Simulation summary

tetragonal Pt5 Ta1 Ti2 [P4/mmm, no. 123] by r²SCAN (remark: the magnetic order is undecided) → total magnetic moment per atom 0.0 Bohr magnetons per atom
monoclinic zinc arsenate (Zn3(AsO4)2) [P2_1/c, no. 14] by r2SCAN+rVV10 → mass density 4.66 g/cm3, energy above the convex hull of competing phases 14 meV per atom, cohesive energy (E_coh) 4.17 eV/atom [measured: Zn3(AsO4)2 (phase not stated): density 4.913 g/cm³ (288 K)]
monoclinic Ag1 In1 Te3 Zn1 [Cm, no. 8] by the study of doping limits (r2SCAN, against HSE06's band edges) → EC − EF at the n-type doping limit 0.17 eV, lowest Fermi level attainable by p-type doping, referenced to the VBM -0.07 eV, min(n-type doping limit below CBM, p-type doping limit above VBM) -0.07 eV
LuY7Ni4F32 [Cm] by r2SCAN+U → mass density 4.79 g/cm3, energy above the convex hull of competing phases 49 meV per atom
chalcopyrite cadmium silicon arsenide [I-42d, no. 122] by r2SCAN+rVV10 → total magnetic moment per atom 0.0 Bohr magnetons per atom
hexagonal Ag1 Al2 Cu1 O4(20-21) surface [P-6m2, no. 187] by r2SCAN+rVV10 (remark: may be polar) → surface energy γ 1.5 J m⁻²
rhombohedral Ba3 Sn2 [R-3, no. 148] by r2SCAN+rVV10 (remark: the magnetic order is undecided) → maximum atomic magnetic moment μ_max 0.03 μB, magnetization 0.02 T, unsigned degree of spin polarisation at EF 8 %
α-platinum dioxide(10-13) surface [P6_3mc, no. 186] by r2SCAN+rVV10 (remark: may be polar) → surface energy γ 1.7 J m⁻²